Computed values

P4/nbm BaAl2Te4(100) on Fm-3m SrSe(100) by r2SCAN+rVV10 -> work of separation 0.25 J/m², shortest distance across 3.39 Å, interface dipole 0.44 eV
PdTe2 on a CdZnTe2(110) substrate by r2SCAN with HSE06 band edges (remark: this method failed its lab check) -> electron barrier 0.99 eV, hole barrier 0.49 eV
TiAlN2(001) [rock salt (100)]/HoNiSb(100) interface by r2SCAN+rVV10 (remark: this method failed a lab check: work of separation) -> work of separation 1.88 J/m²
SiGe(110)/CdP2(100) interface by r2SCAN+rVV10 -> work of separation 1.30 J/m², shortest distance across 2.33 Å, interface dipole 1.09 eV
AlSb/AlP1−xSbx (x = 0.8125) heterojunction on a (001) GaSb substrate by HSE06 + spin-orbit coupling -> electron barrier from the first layer into the second -0.251 eV, hole barrier from the first layer into the second 0.102 eV, calculated first layer's gap 1.456 eV, calculated second layer's gap 1.307 eV
In in place of Si at the interface of Al(001) on Si(001), 0.42×10¹⁴ per cm² by DFT-r2SCAN (remark: another sort of site lies lower; the contact is strongly strained; an idealized interface; this method failed its lab check) -> segregation energy (from the interior of Si) -1.23 eV
Ti8C5(01-12)/YPd3(110) interface by r2SCAN+rVV10 -> work of separation 3.56 J/m², shortest distance across 2.06 Å, contact potential -0.49 eV
film of SiO2(001) (I-42d) on GaP(100) by r2SCAN+rVV10 with HSE06 band edges -> valence offset (film less substrate) -3.54 eV, conduction offset (film less substrate) 2.08 eV
1L HfSe2 supported on Sn(101) by r2SCAN+rVV10 with HSE06 band edges (remark: this method failed a lab check: a barrier's change between two contacts, against spectra) -> electron barrier 0.22 eV, hole barrier 0.916 eV
ZnCN2(110)/MnTe(11-20) interface by r2SCAN+rVV10 -> work of separation 0.55 J/m², shortest distance across 2.12 Å, interface dipole 0.47 eV
Pt_Ti at the C49-TiSi2(010)/Si0.5Ge0.5(001) interface, 1.62×10¹⁴ atoms/cm² by DFT-HSE06 (remark: another sort of site lies lower; an idealized interface; the same calculation in r2SCAN failed its lab check) -> electron barrier 0.75 eV, hole barrier 0.18 eV
Ag on an InGaAs2(110) substrate by DFT-r2SCAN -> interface energy 0.72 J/m²
Fm-3m ZrN(100) on Fm-3m CaTe(100) by r2SCAN+rVV10 (remark: this method failed a lab check: work of separation) -> work of separation 0.59 J/m²
Ni in place of Pt at the interface of PtSi(001) on Si(001), 0.84×10¹⁴ per cm² by DFT-HSE06 (remark: another sort of site lies lower; an idealized interface; the same calculation in r2SCAN failed its lab check) -> energy relative to the main interface site (as an interstitial, in the interface) -0.17 eV, energy relative to the main interface site (in place of Pt, in the fourth atomic layer of PtSi) -0.04 eV, energy relative to the main interface site (in place of Pt, in the interior of PtSi) 0.06 eV
amorphous SiO2/largely crystalline HfO2 with an oxide layer of 75% Ba and 25% Ag by r2SCAN with HSE06's opening (remark: a learned potential made the glass) -> calculated slab gap 3.976 eV
SrPd5(0001)/hexagonal MoS2(0001) interface by r2SCAN+rVV10 (remark: this method failed a lab check: work of separation) -> work of separation 1.74 J/m²
C54-TiSi2(111)/Si(001) interface with Pt substituted for Ti, 1.12×10¹⁴ atoms/cm² by DFT-HSE06 (remark: another sort of site lies lower; an idealized interface; the same calculation in r2SCAN failed its lab check) -> electron barrier 0.66 eV, hole barrier 0.49 eV
KTaO3/CaZrxHf1−xO3 (x = 0.75) heterojunction on a (001) Ba0.5Pb0.5SnO3 substrate by a dielectric-dependent hybrid + spin-orbit coupling -> hole barrier from the first layer into the second 0.502 eV, calculated first layer's gap 3.540 eV, calculated second layer's gap 6.083 eV
ErAs(001)/GaAs(001) interface with As termination and C substituted for As, 1.56×10¹⁴ atoms/cm² by DFT-r2SCAN (remark: the Fermi level reaches a band edge; an idealized interface; this method failed its lab check on Si and Ge) -> shift of the electron barrier (doped less clean) -0.02 eV
a-Ba0.7Sc0.3O1.15/GaAs interface by r2SCAN with hybrid band edges (remark: a learned potential made the glass; this method failed its lab check) -> electron barrier 1.27 eV, hole barrier 1.96 eV
monoclinic BiVO4(110)/Ho2O2Se(0001) interface by r2SCAN+rVV10 -> work of separation 0.84 J/m², shortest distance across 2.20 Å, interface dipole -0.43 eV
Si-terminated La2SiO5(010)–Pt(001) interface by r2SCAN+rVV10 -> spacing 1.89 Å
PdSb2 on an α-Ga2O3(0001) substrate by DFT-r2SCAN -> interface energy 1.54 J/m²
RbH(100)/CuScO2(10-10) interface by r2SCAN+rVV10 -> work of separation 0.39 J/m², shortest distance across 1.59 Å, interface dipole -1.68 eV